Calculated properties

* beta-yttrium disilicate, under biaxial strain of +1.6% in the (100) plane, other dimensions fixed: PBE calculated bandgap 4.75 eV